Relaxed structures from a DFT study of these cases:
- an O vacancy with added H near the interface of orthorhombic Hf0.5Zr0.5O2(100) on amorphous SiO2
- an O vacancy near the interface of orthorhombic Hf0.5Zr0.5O2(100) on amorphous SiO2

They can include metastable forms and reference structures, such as a clean host or a free molecule. Learned potentials proposed many of the starting structures, and made any amorphous part.

A periodic cell (HHf25O173Si37Zr25, net moment 1 μB), relaxed in r2SCAN:
261
Lattice="11.3069 0 0 0.0483 11.343 0 0 0 25.8547" pbc="T T T"
O 2.973 5.956 0.029
O 5.052 7.6 0.134
O 9.771 7.913 0.073
O 6.737 1.074 0.184
O 7.346 8.877 0.165
O 11.226 10.113 0.169
O 2.516 10.754 0.237
O 9.343 1.885 0.256
O 4.974 4.188 0.327
O 0.451 6.703 0.284
Hf 1.227 4.856 0.85
Hf 3.607 9.125 0.805
Zr 9.141 4.147 0.933
Zr 2.493 1.45 1.226
Hf 5.93 2.824 1.28
Zr 4.608 5.832 1.317
Hf 8.187 7.402 1.344
Zr 6.725 10.658 1.293
Hf 10.403 0.53 1.399
Zr 11.317 8.403 1.385
O 6.572 6.239 1.85
O 8.699 10.797 1.767
O 10.947 3.892 1.889
O 1.956 8.658 1.889
H 4.267 1.988 2.005
O 7.594 3.381 2.388
O 5.115 10.106 2.382
O 0.693 1.104 2.496
O 1.999 3.252 2.532
O 2.884 5.55 2.476
O 8.864 5.625 2.577
O 4.185 7.788 2.579
O 9.704 7.98 2.599
O 6.383 1.09 2.714
O 10.955 10.197 2.742
O 2.815 0.012 2.923
O 5.185 4.222 2.929
O 0.56 6.651 2.934
O 7.343 8.82 2.853
O 9.682 1.721 3.047
Zr 0.175 2.881 3.613
Zr 7.016 5.178 3.631
Zr 2.397 7.409 3.598
Zr 4.605 0.603 3.68
Zr 9.167 9.753 3.718
Hf 5.589 8.635 3.923
Hf 7.898 1.873 3.997
Hf 3.349 4.118 3.963
Hf 10.211 6.386 4.04
Hf 1.163 10.973 4.002
O 10.322 4.343 4.532
O 5.808 6.605 4.464
O 1.306 8.931 4.522
O 8.022 11.184 4.513
O 3.564 2.123 4.551
O 7.253 3.608 5.027
O 2.729 5.865 5.04
O 5.02 10.389 5.005
O 0.464 1.335 5.06
O 9.533 8.154 5.073
O 1.628 3.612 5.241
O 8.406 5.892 5.227
O 3.9 8.145 5.228
O 10.657 10.447 5.284
O 6.143 1.349 5.352
O 6.952 8.88 5.617
O 9.144 2.082 5.729
O 4.666 4.341 5.696
O 0.166 6.604 5.713
O 2.482 11.172 5.678
Zr 2.289 1.879 6.295
Zr 9.071 4.139 6.295
Zr 4.547 6.395 6.257
Zr 0.045 8.7 6.268
Zr 6.822 10.943 6.296
Hf 10.329 0.702 6.626
Hf 1.319 5.194 6.639
Hf 8.078 7.494 6.597
Hf 3.604 9.737 6.603
Hf 5.803 2.951 6.651
O 6.391 6.307 7.112
O 1.893 8.627 7.132
O 4.105 1.818 7.222
O 10.912 4.038 7.17
O 8.647 10.898 7.171
O 0.799 1.186 7.61
O 9.861 8.015 7.644
O 5.36 10.29 7.643
O 7.579 3.49 7.704
O 3.098 5.725 7.654
O 8.747 5.748 7.841
O 11.005 10.278 7.831
O 1.96 3.457 7.949
O 4.245 8.039 7.855
O 6.498 1.21 7.989
O 0.721 6.319 8.341
O 7.473 8.639 8.307
O 9.731 1.817 8.419
O 5.202 4.027 8.419
O 3.031 10.879 8.364
Zr 6.913 5.277 8.915
Zr 2.478 7.48 8.876
Zr 9.191 9.796 8.891
Zr 4.72 0.696 8.971
Zr 0.154 2.942 8.963
Hf 1.19 10.885 9.146
Hf 10.182 6.48 9.178
Hf 5.664 8.758 9.289
Hf 7.897 1.983 9.353
Hf 3.396 4.086 9.361
O 1.183 8.823 9.642
O 5.669 6.668 9.686
O 10.283 4.414 9.823
O 3.503 2.023 10.005
O 8.255 11.333 9.971
O 0.603 1.268 10.122
O 9.58 8.213 10.232
O 2.708 5.874 10.254
O 5.128 10.513 10.257
O 7.277 3.756 10.409
O 8.384 6.035 10.403
O 10.685 10.439 10.367
O 6.161 1.509 10.645
O 1.574 3.599 10.648
O 3.868 8.258 10.551
O 7.001 8.998 10.935
O 11.291 6.602 11.017
O 9.141 2.258 11.148
O 4.639 4.345 11.063
O 2.229 10.881 11.127
Zr 0.125 8.724 11.444
Zr 2.155 1.598 11.534
Zr 9.021 4.332 11.498
Zr 4.436 6.454 11.461
Hf 9.976 0.467 11.679
Zr 6.726 11.008 11.688
Hf 8.223 7.614 11.84
Hf 1.206 5.323 11.866
Hf 5.883 3.09 12.127
O 6.372 6.424 12.162
O 1.817 8.27 12.289
Hf 3.337 9.559 12.312
O 10.848 4.041 12.529
O 0.246 1.529 12.623
O 8.452 11.155 12.602
O 2.987 5.848 12.847
O 9.888 8.23 12.882
O 3.453 1.009 12.978
O 8.77 5.861 12.998
O 10.973 10.38 12.951
O 5.16 10.417 13.091
O 6.064 1.306 13.158
O 7.438 3.857 13.231
O 4.605 7.786 13.199
O 1.883 3.302 13.293
Si 0.263 2.918 13.427
O 7.279 8.345 13.531
O 4.518 3.453 13.598
Si 6.101 7.288 13.58
Si 4.777 0.525 13.797
O 0.781 5.89 13.798
Si 10.345 9.319 14.021
Si 7.813 5.195 14.152
O 2.702 9.897 14.185
Si 2.264 6.152 14.343
Si 3.15 3.529 14.413
O 6.5 6.076 14.63
O 0.312 8.754 14.822
O 11.031 2.709 14.885
O 9.211 9.614 15.133
O 2.874 4.911 15.195
O 2.536 7.471 15.209
Si 1.88 8.96 15.196
O 4.728 0.649 15.425
O 2.862 2.368 15.508
O 8.713 4.972 15.471
O 0.384 0.289 15.973
Si 11.094 1.768 16.198
Si 4.085 1.802 16.401
O 9.558 7.335 16.439
O 9.551 1.569 16.622
O 5.086 3.081 16.585
Si 9.243 8.925 16.613
Si 9.443 5.745 16.71
O 1.796 9.565 16.719
O 10.844 4.999 17.05
Si 0.552 10.505 17.162
O 0.601 2.626 17.298
O 7.525 2.977 17.422
O 7.81 9.103 17.392
O 10.462 9.678 17.395
Si 6.055 3.476 17.818
O 3.643 1.356 17.906
Si 8.778 2.12 17.924
Si 11.15 3.801 18.117
O 8.643 5.506 18.073
O 6.098 5.06 18.182
O 0.764 0.019 18.518
O 9.815 3.081 18.732
O 8.259 0.852 18.759
Si 7.144 8.844 18.868
Si 7.36 5.731 18.989
O 5.568 2.618 19.101
O 5.538 9.023 19.149
O 0.769 4.308 19.312
O 7.35 7.304 19.261
Si 4.232 1.749 19.391
O 1.506 6.823 19.712
O 7.912 9.833 19.887
O 0.727 9.309 19.96
Si 0.408 10.878 20.011
Si 8.602 11.277 20.048
O 4.62 0.401 20.169
O 10.165 11.104 20.293
O 7.52 4.967 20.396
Si 1.241 5.376 20.398
O 3.322 2.564 20.471
O 3.215 8.704 20.489
Si 1.683 8.187 20.569
Si 4.827 8.733 20.598
O 2.613 4.945 21.105
O 1.15 0.328 21.164
O 5.115 4.299 21.224
O 7.976 0.709 21.316
O 5.341 7.353 21.278
Si 3.628 3.786 21.531
O 0.146 5.558 21.586
Si 6.641 4.515 21.671
O 5.287 9.85 21.685
Si 4.734 0.03 21.75
O 1.108 7.938 22.071
O 7.285 3.149 22.214
Si 7.253 1.562 22.438
O 3.34 0.08 22.524
O 5.732 1.026 22.54
Si 1.782 0.449 22.639
O 6.616 5.672 22.807
Si 0.468 6.612 22.783
Si 5.585 6.921 22.822
O 3.552 3.482 23.125
O 1.62 1.915 23.286
O 4.178 6.57 23.517
O 1.661 6.11 23.738
O 10.454 6.786 23.686
O 6.278 8.13 23.674
O 1.14 10.758 23.693
O 8.087 1.317 23.806
Si 2.679 2.705 24.273
Si 2.903 6.815 24.502
O 2.752 8.354 24.978
Si 5.988 8.637 25.157
O 3.505 1.746 25.276
Si 7.947 1.88 25.287
Si 10.257 6.405 25.268
Si 1.106 10.948 25.289
O 1.868 3.57 25.4
O 10.683 4.755 25.473
O 5.268 10.051 25.532
O 7.466 3.393 25.604
O 0.646 1.085 25.838
O 8.651 5.892 25.793

A periodic cell (HHf25O173Si37Zr25, charge +1), relaxed in r2SCAN:
261
Lattice="11.3069 0 0 0.0483 11.343 0 0 0 25.8547" pbc="T T T"
O 6.817 0.834 0.023
O 2.98 5.921 0.09
O 9.754 7.834 0.063
O 11.238 10.052 0.114
O 2.575 10.696 0.123
O 0.442 6.673 0.24
O 5.051 7.52 0.175
O 7.344 8.822 0.161
O 9.411 1.855 0.271
O 5.071 4.203 0.329
Hf 5.429 2.372 0.77
Hf 1.214 4.866 0.802
Hf 3.628 8.998 0.82
Zr 9.089 4.082 1.012
H 4.459 0.553 1.197
Zr 2.544 1.217 1.173
Zr 11.333 8.368 1.347
Zr 6.746 10.553 1.304
Hf 10.485 0.542 1.413
Zr 4.61 5.724 1.415
Hf 8.204 7.384 1.366
O 8.746 10.783 1.724
O 6.579 6.283 1.903
O 1.95 8.656 1.884
O 11.118 3.828 2.027
O 3.827 2.453 2.199
O 2.642 5 2.392
O 5.102 9.971 2.386
O 0.839 1.344 2.528
O 6.304 1.156 2.576
O 7.753 3.438 2.569
O 8.932 5.69 2.567
O 4.091 7.598 2.629
O 9.729 8.07 2.588
O 11.035 10.29 2.715
O 0.547 6.699 2.889
O 7.36 8.857 2.858
O 2.859 11.234 2.855
O 9.642 1.594 3.031
O 5.173 4.536 3.115
Zr 4.577 0.608 3.589
Zr 7.058 5.198 3.638
Zr 2.3 7.418 3.677
Zr 9.19 9.835 3.69
Zr 11.079 2.812 3.848
Hf 7.77 1.933 3.971
Hf 3.454 3.978 3.994
Hf 10.206 6.488 4.048
Hf 5.579 8.607 3.953
Hf 1.189 11.013 4.034
O 1.309 8.981 4.52
O 7.967 11.219 4.462
O 3.519 2.011 4.63
O 10.304 4.488 4.594
O 5.891 6.673 4.573
O 2.783 5.837 4.962
O 4.984 10.436 4.972
O 0.467 1.313 5.11
O 7.229 3.644 5.129
O 9.51 8.213 5.066
O 1.605 3.588 5.184
O 8.419 5.942 5.244
O 3.884 8.165 5.242
O 6.116 1.397 5.29
O 10.645 10.478 5.262
O 9.312 2.194 5.54
O 0.256 6.686 5.647
O 6.915 8.937 5.627
O 4.618 4.303 5.743
O 2.445 11.161 5.707
Zr 4.544 6.4 6.246
Zr 2.272 1.888 6.342
Zr 9.031 4.214 6.343
Zr 11.328 8.745 6.29
Zr 6.785 10.974 6.267
Hf 10.302 0.727 6.644
Hf 1.319 5.196 6.591
Hf 8.03 7.529 6.595
Hf 3.595 9.752 6.615
Hf 5.803 2.963 6.701
O 6.379 6.308 7.141
O 1.873 8.665 7.134
O 8.619 10.941 7.134
O 10.907 4.07 7.158
O 4.095 1.828 7.25
O 0.772 1.192 7.631
O 3.065 5.745 7.617
O 9.838 8.031 7.621
O 5.349 10.312 7.642
O 7.587 3.501 7.743
O 10.97 10.305 7.829
O 1.946 3.47 7.938
O 8.731 5.777 7.853
O 4.23 8.046 7.855
O 6.485 1.235 7.967
O 0.7 6.337 8.299
O 7.453 8.659 8.304
O 9.699 1.854 8.367
O 5.194 4.047 8.437
O 3.017 10.899 8.377
Zr 6.901 5.301 8.947
Zr 2.457 7.484 8.864
Zr 9.157 9.81 8.894
Zr 4.711 0.706 8.982
Zr 0.141 2.962 8.967
Hf 10.181 6.498 9.179
Hf 1.174 10.895 9.157
Hf 5.64 8.771 9.299
Hf 7.882 2 9.37
Hf 3.383 4.087 9.377
O 1.159 8.831 9.632
O 5.66 6.688 9.698
O 10.274 4.431 9.819
O 8.179 0 9.941
O 3.486 2.031 10.013
O 0.575 1.284 10.128
O 2.696 5.881 10.242
O 9.569 8.228 10.221
O 5.106 10.521 10.268
O 7.265 3.769 10.432
O 8.381 6.046 10.411
O 10.665 10.451 10.367
O 3.852 8.268 10.546
O 6.148 1.519 10.637
O 1.561 3.608 10.646
O 6.995 9.011 10.928
O 11.285 6.613 11.009
O 9.149 2.265 11.122
O 4.624 4.354 11.067
O 2.2 10.889 11.129
Zr 0.118 8.736 11.447
Zr 2.143 1.602 11.547
Zr 9.014 4.345 11.508
Zr 4.419 6.469 11.466
Hf 9.989 0.48 11.688
Zr 6.715 11.014 11.692
Hf 8.214 7.628 11.846
Hf 1.193 5.332 11.871
Hf 5.873 3.102 12.141
O 6.36 6.433 12.162
O 1.812 8.278 12.281
Hf 3.33 9.572 12.319
O 10.842 4.041 12.539
O 0.244 1.536 12.634
O 8.447 11.17 12.584
O 2.977 5.849 12.846
O 9.883 8.241 12.88
O 3.446 1 12.98
O 8.762 5.872 12.999
O 10.97 10.387 12.957
O 5.161 10.421 13.095
O 6.055 1.312 13.152
O 7.436 3.865 13.234
O 4.595 7.796 13.196
O 1.883 3.298 13.302
Si 0.263 2.925 13.444
O 7.269 8.357 13.527
O 4.512 3.453 13.607
Si 6.091 7.297 13.582
Si 4.774 0.527 13.805
O 0.774 5.891 13.8
Si 10.35 9.32 14.028
Si 7.808 5.205 14.158
O 2.702 9.898 14.188
Si 2.259 6.148 14.347
Si 3.147 3.524 14.43
O 6.494 6.087 14.631
O 0.322 8.749 14.817
O 11.047 2.698 14.903
O 9.225 9.615 15.147
O 2.865 4.909 15.201
O 2.545 7.467 15.203
Si 1.887 8.953 15.199
O 4.736 0.653 15.431
O 2.874 2.366 15.531
O 8.713 4.975 15.47
O 0.408 0.272 16.003
Si 11.115 1.75 16.212
Si 4.102 1.801 16.423
O 9.591 7.327 16.428
O 9.571 1.555 16.631
O 5.101 3.083 16.602
Si 9.266 8.913 16.623
Si 9.466 5.739 16.701
O 1.811 9.539 16.726
O 10.863 4.978 17.022
Si 0.577 10.481 17.186
O 0.624 2.606 17.312
O 7.548 2.973 17.421
O 7.83 9.072 17.397
O 10.482 9.661 17.418
Si 6.082 3.478 17.826
O 3.683 1.344 17.934
Si 8.799 2.118 17.928
Si 11.172 3.796 18.106
O 8.681 5.508 18.074
O 6.134 5.06 18.195
O 0.876 11.304 18.553
O 9.838 3.083 18.732
O 8.281 0.851 18.765
Si 7.185 8.824 18.883
Si 7.403 5.722 18.999
O 5.602 2.624 19.116
O 5.576 8.994 19.171
O 0.803 4.325 19.283
O 7.396 7.29 19.297
Si 4.283 1.738 19.415
O 1.491 6.852 19.746
O 7.979 9.816 19.878
Si 8.642 11.272 20.046
Si 0.454 10.906 20.064
O 4.702 0.405 20.207
O 0.749 9.337 20.158
O 10.209 11.16 20.312
O 7.572 4.946 20.4
Si 1.264 5.378 20.383
O 3.366 2.545 20.507
O 3.249 8.689 20.542
Si 4.867 8.697 20.618
Si 1.717 8.174 20.658
O 2.656 4.959 21.068
O 1.206 0.423 21.178
O 5.152 4.307 21.206
O 7.978 0.671 21.314
O 5.347 7.304 21.296
Si 3.667 3.807 21.512
O 0.188 5.483 21.597
Si 6.681 4.493 21.661
O 5.374 9.812 21.689
Si 4.87 11.332 21.774
O 7.293 3.118 22.205
O 1.193 7.829 22.166
Si 7.309 1.537 22.453
O 3.457 11.329 22.528
Si 1.872 0.415 22.639
O 5.794 0.975 22.618
O 6.64 5.626 22.821
Si 0.5 6.501 22.823
Si 5.589 6.856 22.833
O 3.584 3.556 23.13
O 1.814 1.82 23.433
O 4.182 6.497 23.537
O 1.144 10.713 23.628
O 10.458 6.653 23.693
O 6.272 8.062 23.693
O 8.221 1.353 23.782
O 1.669 5.965 23.812
Si 2.84 2.733 24.313
Si 2.916 6.737 24.527
O 2.74 8.279 24.982
Si 5.978 8.553 25.173
Si 1.118 10.849 25.222
Si 8.015 1.79 25.301
O 3.893 1.876 25.268
Si 10.217 6.317 25.277
O 10.659 4.672 25.547
O 1.998 3.389 25.557
O 5.244 9.954 25.55
O 7.417 3.23 25.719
O 0.725 0.987 25.85
O 8.62 5.806 25.823

A periodic cell (HHf25O173Si37Zr25, charge +2, net moment 1 μB), relaxed in r2SCAN:
261
Lattice="11.3069 0 0 0.0483 11.343 0 0 0 25.8547" pbc="T T T"
O 9.667 7.996 0.005
O 11.152 10.294 0.041
O 2.868 6.002 0.143
O 6.708 1.076 0.189
O 4.934 7.646 0.217
O 7.249 8.842 0.249
O 9.288 1.901 0.286
O 0.338 6.802 0.309
O 4.807 4.066 0.435
O 2.423 10.914 0.357
Zr 9.131 4.131 0.939
Hf 1.096 5.001 0.931
Zr 2.335 1.849 0.951
Hf 3.522 9.257 0.991
Zr 11.266 8.619 1.189
Zr 4.628 5.826 1.28
Zr 6.8 10.67 1.269
Hf 10.423 0.618 1.443
Hf 5.966 2.811 1.359
Hf 8.216 7.389 1.387
H 4.238 1.663 1.775
O 10.934 3.694 1.823
O 6.585 6.168 1.835
O 8.753 10.771 1.755
O 1.839 8.475 1.884
O 7.697 3.333 2.433
O 2.059 3.379 2.434
O 5.311 10.123 2.447
O 0.886 1.1 2.458
O 8.893 5.613 2.575
O 4.144 7.942 2.645
O 9.888 7.937 2.558
O 6.345 1.12 2.737
O 3.191 5.596 2.651
O 11.004 10.245 2.693
O 0.693 6.136 2.925
O 5.282 4.021 3
O 7.46 8.665 2.953
O 2.996 10.858 3.001
O 9.757 1.634 3.116
Zr 0.247 2.864 3.624
Zr 2.412 7.343 3.617
Zr 4.594 0.48 3.721
Zr 7.054 5.124 3.651
Zr 9.241 9.701 3.727
Hf 7.919 1.819 4.026
Hf 3.43 4.097 4.019
Hf 10.298 6.311 4.009
Hf 5.638 8.587 3.963
Hf 1.239 10.901 3.979
O 3.512 2.015 4.44
O 10.325 4.251 4.514
O 5.805 6.537 4.453
O 1.248 8.825 4.5
O 8.027 11.106 4.495
O 0.502 1.29 5.036
O 7.278 3.561 5.061
O 2.745 5.827 5.118
O 9.56 8.1 5.056
O 5.05 10.337 5.074
O 1.674 3.563 5.226
O 8.459 5.836 5.217
O 3.931 8.094 5.267
O 10.686 10.399 5.276
O 6.166 1.293 5.362
O 4.677 4.264 5.72
O 0.184 6.542 5.708
O 6.954 8.82 5.676
O 2.493 11.104 5.7
O 9.148 2.018 5.752
Zr 2.305 1.817 6.293
Zr 9.098 4.091 6.301
Zr 4.566 6.356 6.288
Zr 0.058 8.647 6.27
Zr 6.85 10.892 6.318
Hf 10.361 0.652 6.618
Hf 1.356 5.146 6.649
Hf 8.118 7.432 6.593
Hf 3.634 9.685 6.642
Hf 5.849 2.893 6.676
O 6.428 6.242 7.105
O 1.907 8.586 7.146
O 4.129 1.75 7.21
O 10.941 3.984 7.164
O 8.676 10.851 7.169
O 0.828 1.142 7.608
O 9.882 7.97 7.649
O 7.619 3.445 7.726
O 3.134 5.669 7.688
O 5.402 10.243 7.717
O 11.025 10.231 7.84
O 1.986 3.409 7.942
O 8.786 5.702 7.85
O 4.264 7.992 7.878
O 6.515 1.17 7.998
O 0.744 6.287 8.335
O 7.503 8.579 8.331
O 9.76 1.772 8.426
O 5.238 3.981 8.424
O 3.057 10.838 8.374
Zr 6.943 5.241 8.918
Zr 2.484 7.434 8.88
Zr 9.202 9.757 8.891
Zr 4.737 0.652 8.993
Zr 0.172 2.913 8.962
Hf 1.21 10.866 9.144
Hf 10.213 6.45 9.194
Hf 3.424 4.057 9.349
Hf 5.697 8.721 9.306
Hf 7.926 1.946 9.356
O 5.698 6.648 9.685
O 1.229 8.8 9.703
O 10.346 4.407 9.856
O 3.531 1.99 9.998
O 8.256 11.286 9.971
O 0.604 1.243 10.133
O 9.617 8.185 10.248
O 2.73 5.833 10.253
O 7.301 3.721 10.415
O 8.421 6 10.406
O 10.7 10.413 10.378
O 5.038 10.461 10.384
O 6.184 1.461 10.643
O 1.608 3.551 10.635
O 3.861 8.216 10.551
O 7.014 8.989 10.939
O 0.086 6.637 11.028
O 9.161 2.226 11.147
O 4.668 4.318 11.055
O 2.256 10.895 11.069
Zr 2.175 1.589 11.53
Zr 9.032 4.303 11.519
Zr 4.463 6.408 11.465
Zr 0.106 8.745 11.456
Hf 10.026 0.463 11.691
Zr 6.788 10.995 11.713
Hf 8.229 7.579 11.841
Hf 1.215 5.26 11.851
Hf 5.913 3.066 12.121
Hf 3.546 9.655 12.114
O 6.399 6.391 12.156
O 1.929 8.415 12.377
O 10.863 3.999 12.526
O 0.276 1.496 12.648
O 8.501 11.146 12.62
O 2.981 5.846 12.814
O 3.496 0.899 12.94
O 9.878 8.222 12.87
O 8.789 5.836 13.003
O 10.992 10.34 12.961
O 6.111 1.29 13.156
O 7.455 3.84 13.234
O 4.636 7.777 13.157
O 5.227 10.389 13.166
O 1.893 3.277 13.282
Si 0.273 2.891 13.449
O 7.301 8.318 13.523
O 4.512 3.391 13.563
Si 6.116 7.267 13.576
Si 4.829 0.525 13.815
O 0.791 5.869 13.773
Si 10.313 9.298 14.032
O 2.567 9.809 13.965
Si 7.824 5.181 14.167
Si 2.273 6.123 14.321
Si 3.159 3.502 14.404
O 6.495 6.053 14.621
O 0.273 8.665 14.8
O 11.017 2.716 14.898
Si 1.837 8.895 15.118
O 9.203 9.628 15.149
O 2.903 4.895 15.166
O 2.556 7.452 15.168
O 4.747 0.68 15.431
O 2.847 2.343 15.486
O 8.71 4.989 15.491
O 0.356 0.313 15.963
Si 11.044 1.777 16.22
Si 4.086 1.84 16.401
O 9.533 7.359 16.438
O 9.496 1.571 16.623
O 5.035 3.165 16.55
Si 9.247 8.949 16.646
O 1.847 9.611 16.576
Si 9.422 5.775 16.737
O 10.816 5.015 17.064
Si 0.599 10.509 17.118
O 0.539 2.624 17.335
O 7.481 3.083 17.323
O 10.527 9.663 17.37
O 7.838 9.162 17.455
Si 6.024 3.591 17.769
O 3.651 1.401 17.899
Si 8.68 2.179 17.879
Si 11.084 3.812 18.137
O 8.627 5.578 18.109
O 6.086 5.166 18.166
O 0.959 11.289 18.487
O 8.047 0.96 18.714
O 9.724 3.109 18.713
Si 7.117 8.922 18.92
Si 7.337 5.815 19.016
O 5.546 2.744 19.061
O 5.499 9.075 19.186
O 0.685 4.322 19.343
O 7.334 7.385 19.32
Si 4.243 1.841 19.368
O 1.317 6.895 19.696
O 7.841 9.957 19.931
Si 8.484 0.069 19.986
Si 0.36 10.945 19.955
O 10.118 11.29 20.008
O 4.692 0.513 20.145
O 0.56 9.365 20.097
O 3.295 2.645 20.43
O 7.48 5.051 20.427
Si 1.171 5.431 20.379
O 3.105 8.746 20.405
Si 1.577 8.234 20.577
Si 4.714 8.792 20.599
O 2.616 5.078 20.984
O 1.03 0.438 21.126
O 5.087 4.363 21.21
O 8.056 0.864 21.304
O 5.2 7.426 21.334
Si 3.582 3.897 21.455
O 0.157 5.537 21.647
Si 4.705 0.139 21.724
Si 6.594 4.605 21.696
O 5.102 9.917 21.707
O 1.119 7.93 22.111
O 7.233 3.246 22.269
O 3.29 0.373 22.421
Si 7.259 1.65 22.426
O 5.767 1.045 22.537
Si 1.717 0.631 22.558
O 6.509 5.756 22.842
Si 0.452 6.62 22.816
Si 5.472 7.003 22.873
O 3.433 3.655 23.067
O 1.455 2.104 23.186
O 4.089 6.663 23.637
O 10.404 6.794 23.677
O 6.169 8.205 23.739
O 1.202 10.914 23.668
O 8.079 1.392 23.808
O 1.597 6.168 23.857
Si 2.56 2.837 24.156
Si 2.817 6.916 24.627
O 3.354 1.744 25.054
O 2.647 8.45 25.137
Si 5.875 8.668 25.234
Si 1.111 11.099 25.25
Si 7.905 1.905 25.292
Si 10.189 6.46 25.257
O 1.864 3.564 25.5
O 10.694 4.811 25.522
O 5.197 10.095 25.634
O 7.406 3.411 25.668
O 0.587 1.239 25.787
O 8.642 5.897 25.805
